Q: What does r²SCAN+rVV10 give for (NH₄)₂RuCl₆ (Fm3̄m, #225)?
A: The density is 2.54 g/cm³.